Calculated properties

At the PBEsol level, Rh2As (rhodium arsenide) (Fm-3m, cubic) shows an atomic volume of 15.2 Å³ per atom.
At the MACE-MPA-0 (machine-learned potential) level, Mg6HgSe3Te4 (R3m, rhombohedral) shows an atomic volume of 31.6 Å³ per atom.
According to r2SCAN, Ba2RhVO6 (barium rhodium vanadium oxide) (Fm-3m, cubic) has an atomic volume of 12.4 Å³ per atom.
At the PBEsol level, the Cd-Au-Ag compound Cd5AuAg2 (Immm, orthorhombic) shows an isotropic aggregate VS of 1.526 km s⁻¹ and a Debye characteristic temperature from elastic data of 193.5 K.
According to HSE12, GaB2N3 (P3m1) has a calculated minimum direct band gap of 5.591 eV.
According to HSE06, the Zr-Ti-Rh compound Zr2TiRh (P4/mmm, tetragonal) has an atomic volume of 18.7 Å³ per atom.
At the LDA level, the Mg-Ag-In-Al compound MgAgInAl (Cm, monoclinic) shows a mean density of states in a window of roughly ±0.2 eV centred on EF of 0.266 states/eV per atom and a mean magnitude of the group velocity on the Fermi surface of 10.26 10⁵ m/s.
According to PBEsol, ZnCdAt4 (P2221, orthorhombic) has a formation energy from the elements of -0.57 eV per atom.
According to TM, the V-Al compound V3Al (P4/mmm, tetragonal) has a mean density of states in a window of roughly ±0.4 eV centred on EF of 0.869 states/eV per atom.
At the HSE06 level, Ti6O (titanium oxide) (P-31m, trigonal) (under uniaxial strain of +3.6% in the [0001] direction, other dimensions fixed) shows a calculated E_gap of 0.00 eV.
At the HSE06 level, BaSr3Mg2Sb3As (Cm, monoclinic) shows a directionally averaged hole effective mass (harmonic mean) of 0.661 m_0, a G_VRH of 21.02 GPa, an aggregate Young's modulus Y (VRH) of 52.62 GPa, a highest Gamma-point phonon wavenumber of the calculated cell of 246.0 cm-1, an E_mix (ref. BaSr3Mg2Sb4 and BaSr3Mg2As4, both Cm) of 4.651 meV/atom and a polycrystalline Poisson's ratio ν (Hill average) of 0.251.
At the PBEsol level, corundum-type chromic oxide (remark: not the ground state) shows a net magnetization of 1.20 μ_B/atom.